When the band of the C-H stretch of CH3 bonded to N (the higher in wavenumber of 2 such; one mode per cell) at the reacting site after the step Ge-H* + Hf(NEtMe)4 → Ge-NEtMe* + HfH(NEtMe)3 on H–Ge(100)(2×1) with one Ge–H bond per dimer atom (1.3 nm² surface cell) is calculated with rev-vdW-DF2 (remark: the product may have lower forms), the d_avg of the bonds involved in the stretching mode is 1.104 Å.

We ran rev-vdW-DF2 on r2SCAN+rVV10 geometries on a single Cl atom on a freestanding 1H-MoS₂ monolayer with one S vacancy in the top surface (as landed from underneath) and found that its M_tot (spin) is 1 μB.

When Si-doped GaSb (F-43m, 2.7×10²⁰ cm⁻³, 1.56% of Ga sites substituted) (non-SOC calculation, ordered array of charge-neutral dopants, undoped r2SCAN+rVV10 cell parameters) is calculated with r2SCAN (remark: not checked against measurements), the rms electron–impurity matrix element times supercell volume at momentum transfer 0.89 Å⁻¹, 0.18 eV from the band edge is 130 eV Å³.

When a Zn atom (bonded to 4 O; 3.26 Å from the defect) at interstitial H (charge +1; as a hydroxyl; nearest metals Zn at 2.4 Å, Zn at 2.5 Å, Zn at 2.5 Å, Ga at 3.0 Å and Zn at 3.0 Å) in amorphous Ga-Zn oxide (Ga:Zn = 1:1) is calculated with r2SCAN (remark: not checked against measurements; a learned potential made the glass; without the cell's charged background, about 0.2 eV higher per unit of positive charge; with the core hole its sign may differ), the initial-state zinc 1s core-electron binding energy minus its mean value in the film without defects is -0.43 eV and the Zn 1s binding energy shift in the initial-state approximation, relative to the same atom without the defect is 0.19 eV.

We ran r2SCAN+rVV10 on the reaction Si-H + HCl → Si-Cl + H2 of one molecule with one Si-H bond in a-SiCN:H with 21 at.% H (modeled as Si₄₆N₃₂C₂₆H₂₈) (lowest of all such bonds tested) (remark: barely checked against measurements; the glass is a bond-switching model; this glass's gap and easiest reactions may be those of defects; probably about 0.2 eV too low, to judge by coupled cluster on molecules) and found that its transition-state energy relative to the gas-phase molecule and pristine glass is 0.75 eV.

When an O atom (neighbours Ga at 1.83 Å (which has 4 O), Zn at 1.90 Å (4 O), In at 2.18 Å (3 O); 2.27 Å from the defect) at an O vacancy holding one H (charge -1; as H on metal; the missing O was bonded to 1 In and 2 Ga; nearest metals Ga at 1.9 Å, Ga at 2.0 Å, In at 2.3 Å, In at 3.0 Å and Zn at 3.5 Å) in amorphous In-Ga-Zn oxide (In:Ga:Zn = 2:1:1) is calculated with HSE06 ΔSCF on r2SCAN geometries (remark: not checked against measurements; a learned potential made the glass; it may ionize in a larger cell; metals trap two of the electrons, and in HSE06 such forms are almost never as stable as charge +1; without the cell's charged background, about 0.2 eV higher per unit of positive charge), the O 1s core-level shift (CLS) from the mean O binding energy in the pristine film is -0.24 eV.

We ran PBEsol on r2SCAN geometries on an La atom occupying an Ru site in amorphous Ru₄₆W₂₈N₂₆ (mean across local environments, one per site) (remark: not checked against measurements; a learned potential made the glass; some hops differ from the host atom's; only 1 site gave a value; sites were chosen for an easy hop of the host's atom) and found that its dopant–vacancy pair binding energy, adjacent Ru vacancy, positive if attractive is 2.57 eV.

When the gas-phase ligand exchange Rh(EtCp)(cod) + AlCl3 → Rh(cod)Cl + Al(EtCp)Cl2 (cod: 1,5-cyclooctadiene) is calculated with r2SCAN-D4//ωB97X-D3(BJ) (remark: not checked against measurements), the relative enthalpy ΔH of the singlet TS in step 1 of 2 at 298 K (separated reactants as zero) is -14.4 kJ mol⁻¹.

We ran RPBE on an ordered alloy with W on 1 of 16 Mo sites in Mo (Im-3m) (neutral Mo15W cell of symmetry Pm-3m) and found that its mean lattice parameter ⟨a⟩ (host-cell basis) is 3.177 Å.

We ran rev-vdW-DF2 on the band of the skeletal bend at C bonded to O and Ru (mixed with the skeletal bend at Ru bonded to seven C and O; skeletal bend at CH bonded to two C and Ru; the highest in wavenumber of 3 such; 2 modes per cell) at the reacting site after the step O-H* + RuCpEt(CO)2 → O-Ru(C5H5)(CO)2* + C2H6 on hydroxylated α-cristobalite SiO₂(101) (single silanols, 4.9 OH/nm²) (1.6 nm² surface cell) (remark: such values missed their lab check in r2SCAN+rVV10; the product may have lower forms) and found that its intensity-weighted band centre (harmonic) is 559 1/cm.

We ran r2SCAN on Ga on Si's site in NbSi2 (P6222) (remark: not checked against measurements) and found that its defect formation energy of dissolved Ga, chemical potentials fixed by bulk Ga and bulk Si is 0.36 eV.

When gaseous CrO2(NMe2)2⁻ (doublet, anion of: bis(dimethylamido)dioxochromium) is calculated with ωB97X-D3(BJ), the distance from central Cr to ligand O is 1.595 Å, the distance from central Cr to ligand N is 1.892 Å, the angle between two Cr–N bonds is 99 deg, the smallest N–Cr–O bond angle is 109 deg, the maximum N-Cr-O angle is 110 deg and the angle between two Cr–O bonds is 119 deg.